Calculated properties

RPBE run on single Cr adatom on the Al(100) surface (remark: the same calculation in r2SCAN+rVV10 missed its lab check on metal adatoms) finished: adatom binding energy relative to the free atom (negative = bound) = -2.325 eV
PBEsol ΔSCF on r2SCAN geometries run on metal-insulator-metal stack (amorphous ZrO2, TiN(001) electrodes, O excess of 5.2 atoms/nm²), added O atom (bonded to 6 Ti at 2.19 to 2.21 Å; 4.3 Å into the electrode from the electrode's outer plane) at O on N's site (4.3 Å into the electrode from the electrode's outer plane) in a stack (remark: atoms' shifts narrowly missed their lab check; one small model of the interface) finished: O 1s BE (vs. E_F, calibrated to one measured line) = 531.59 eV
DFT (r2SCAN) run on tetragonal (P42/nmc) ZrO2 with Tm on 6.25% of the cation sites and compensating vacancies on 1.56% of the O sites, stress-free, one quasi-random Zr30Tm2O63 cell (remark: not checked against measurements) finished: direction-averaged optical permittivity = 5.01
r2SCAN+rVV10 run on bare Ru(0001), band of the umbrella of CH3 bonded to C (2 modes per cell) at the reacting site after the step AlMe2(OiPr) → AlMe(OiPr)* + Me*, 1.0 nm² cell (remark: such values missed their lab check in r2SCAN+rVV10; the product may have lower forms) finished: intensity-weighted band center in the harmonic approximation = 1388 cm⁻¹
transition-state theory on rev-vdW-DF2//r2SCAN+rVV10 run on (100)-oriented Si0.5Ge0.5 with a 2×1 surface whose dimer atoms each carry one H, etch step (*Ge)(*Si)GeF2 + HF(g) → (*Ge)GeF3 + *SiH (HF breaking the Ge-Si back bond; once the site has reacted with 1 HF), the Ge atom with initial neighbours F 1.75 Å, F 1.77 Å, Si 2.39 Å, Ge 2.43 Å, cleaving its 2.39 Å bond, 1.22 nm² slab cell (remark: r2SCAN+rVV10 missed its lab check on barriers; one random arrangement of the alloy) finished: base-10 logarithm of the reaction rate in s⁻¹ per unoccupied site, starting from the gaseous reactant at 1 Torr and 25 °C = -19.8, base-10 logarithm of the reaction rate in s⁻¹ per unoccupied site, starting from the gaseous reactant at 1 Torr and 250 °C = -10.0, base-10 logarithm of the reaction rate in s⁻¹ per unoccupied site, starting from the gaseous reactant at 1 Torr and 600 °C = -4.7, log10(k/s⁻¹) for barrier crossing from the adsorbed state at 25 °C = -16.1, log10(k/s⁻¹) for barrier crossing from the adsorbed state at 250 °C = -3.9, log10(k/s⁻¹) for barrier crossing from the adsorbed state at 600 °C = 2.6
PBEsol ΔSCF on HSE06 geometries run on non-crystalline HfO2 layer over a non-crystalline SiO2 underlayer, Hf atom (bonded to 5 O at 1.93 to 2.36 Å; 4.0 Å from the defect's centre; 0.7 Å into the amorphous HfO2 from the interface) at an O vacancy with added H (charge +3; 0.9 Å into the amorphous HfO2 from the interface) in a stack (remark: atoms' shifts narrowly missed their lab check; one small model of the interface; includes a wider rearrangement of the stack; atoms move off their sites; the passivant doesn't stay bonded at the defect; the frozen core made Hf's shifts 21% too large in test molecules) finished: Hf 4f BE shift vs. the same atom without the defect = 0.95 eV, initial-state Hf 4f binding energy shift relative to the same atom in the defect-free structure = 0.94 eV, Hf 4f chemical shift due to final-state effects, relative to the same atom in the defect-free system = 0.01 eV
PBEsol on HSE06 geometries run on gallium(III) nitride, Mn–P defect pair (Mn_{Ga}–P_{N}), charge +2, spin 1, about C3v symmetry, nucleus: Ga with 4 N at 1.94 to 1.98 Å, 4.82 Å from the atom with the most spin (remark: the isotropic part lacks core polarization) finished: isotropic hyperfine parameter a(⁶⁹Ga) = 0.65 MHz, anisotropic part (A∥ − a_iso)/2 of the ⁶⁹Ga hyperfine interaction = 0.23 MHz
DFT (r2SCAN) run on InAl3P4 in P-43m, In-site C (C_{In}), ordered phase of the alloy finished: carbon Bader net charge at a total defect charge of +1 = -1.07 e, carbon Bader net charge at a total defect charge of 0 = -1.29 e, carbon Bader net charge at a total defect charge of -1 = -1.75 e
rev-vdW-DF2//r2SCAN+rVV10 run on 3.7 HF/nm² adsorbed on hydroxylated monoclinic ZrO2(001) with an initial bridging-OH coverage of 7.5 nm⁻², reaction HF(g) → HF(surface, split or whole), surface area of 1.07 nm² per cell (remark: not checked against measurements) finished: integral reaction energy at this coverage, averaged from zero coverage = -1.32 eV, incremental reaction energy, averaged from 1.9 per nm² up to this coverage = -1.22 eV
hybrid DFT (HSE06) run on interstitial nitrogen near the interface of SiO2 on Si3N4, located 3.1 Å inside the amorphous Si3N4 layer from interface 1, coordinated by 1 N + 2 Si at charge +1 and by 3 Si at charge -3 (remark: one site in one model; this method missed its lab check; includes rebonding) finished: mass-weighted structural difference between the equilibrium geometries in charge states -1 and -3 = 11.3 amu^½ Å
DFT (r2SCAN) run on a-InGaZnO (In:Ga:Zn = 3:1:1), Zn atom (bonded to 4 O; 3.27 Å from the defect) at interstitial H (charge -1; as a hydroxyl; nearest metals Ga at 2.4 Å, Ga at 2.4 Å, In at 3.0 Å, In at 3.0 Å and Zn at 3.3 Å) (remark: such values missed their lab check; a learned potential made the glass; metals trap two of the electrons, and in HSE06 such forms are almost never as stable as charge +1; includes a lasting rearrangement of the glass) finished: ⁶⁷Zn NQCC (C_Q) = -7.9 MHz, EFG asymmetry parameter η = 0.63
DFT (r2SCAN) run on amorphous In-Ga oxide (In:Ga = 1:1), Ga atom (bonded to 5 O; 3.10 Å from the defect) at interstitial H (charge -1; as a hydroxyl; nearest metals Ga at 2.4 Å, In at 2.7 Å, In at 2.8 Å, Ga at 3.0 Å and Ga at 3.1 Å) (remark: not checked against measurements; a learned potential made the glass; it may ionize in a larger cell; metals trap two of the electrons, and in HSE06 such forms are almost never as stable as charge +1; without the cell's charged background, about 0.2 eV higher per unit of positive charge; with the core hole its sign may differ) finished: Ga 1s binding energy shift in the initial-state approximation, relative to the Ga mean in the pristine film = 0.61 eV, initial-state Ga 1s core-level shift (CLS) from the same atom's binding energy in the pristine structure = 0.00 eV
r2SCAN on HSE06 geometries run on wurtzite AlN in P63mc, Ge on Al's site next to Zn on Al's site, charge -1, spin 1/2, about C1 symmetry, nucleus: Zn with 4 N at 2.01 to 2.06 Å, part of the defect, 3.24 Å from the atom with the most spin (remark: this charge is never the stable one) finished: C_Q(⁶⁷Zn) = 4.46 MHz, Voronoi spin population of the atom = 0.000 electrons
HSE06 ΔSCF on r2SCAN+rVV10 geometries run on amorphous HfO2 with 6.7 OH per nm², Ge atom (bonded to 4 Cl, and to 2 O of the surface) of intact adsorbed GeCl4, coverage 0.84 per nm² (remark: not checked against measurements; one small patch, and a learned potential made the glass; a 3p hole stands in for the 3d one; at best metastable, as a reacted form is lower) finished: ΔBE(Ge 3d5/2) vs. gas-phase GeCl4 (reference Ge bonded to 4 Cl) = -2.84 eV
LAK on r2SCAN geometries run on AlAs (F-43m) with 6.25% of the Al atoms replaced by Be (1.4×10²¹ cm⁻³), periodically doped with neutral impurities, r2SCAN cell parameters from before doping, excluding SOC (remark: not checked against measurements) finished: depth of the Fermi level below the VBM = 0.227 eV, depth of E_F below the CB edge = 2.367 eV
HSE06-D3(BJ)//r2SCAN+rVV10 with a ωB97M-V cluster correction run on α-cristobalite SiO2(101) surface with 4.9 single silanol groups/nm², reaction O-SiH2(NEt2)* + N2H4 → O-SiH2(NHNH2)* + HNEt2 (co-reactant's ligand exchange; following O-H* + SiH2(NEt2)2 → O-SiH2(NEt2)* + HNEt2; the grafted Si is bonded to one O of the surface), in-plane supercell area of 1.63 nm² (remark: r2SCAN+rVV10 missed its lab check on barriers; a higher saddle may lie on the way; the by-product is still bonded) finished: reverse activation energy relative to the adsorbed products = 0.10 eV